Computed values

SrV3(BO3)4 [#1]
functional: HSE
calculated bandgap energy: 1.02 eV

LaIr2Sn2 [#139]
functional: r²SCAN
Re(ε) at 633 nm: 5.4
ε2 at 633 nm: 14

Tl3Ce2YSe6 [#12]
functional: r2SCAN+rVV10
Ce magnetic moment: 1.01 μB

SrPb2PuO6 [C2/m]
functional: r2SCAN shifted to the HSE06 gap
refractive index at 589 nm at 9° to the c axis: 2.16
refractive index along the b axis at 589 nm: 2.23
refractive index at 589 nm nearly parallel to a*: 2.30

Rh2CrAl [Fm-3m]
functional: r²SCAN
plasma energy ħω_p: 2.22 eV
rms band velocity at the Fermi level: 1.64 ×10⁵ m/s
electrical resistivity times electron MFP: 18.1 ×10⁻¹⁶ Ω m²

LaPd2GeP [#107]
functional: r²SCAN
C_abs/V of a small sphere in water (400–700 nm): 18 μm²/μm³
C_abs/V of a small sphere in water (700–1350 nm): 8.3 μm²/μm³

Ca2Au3In6 [#189]
functional: r²SCAN
DOS at EF with SOC: 0.33 per eV per atom

FrIn3 [#119]
functional: r²SCAN
nearest-neighbour In–In distance: 2.81 angstrom
nearest-neighbour Fr–In distance: 4.06 angstrom
nearest-neighbour Fr–Fr distance: 4.17 angstrom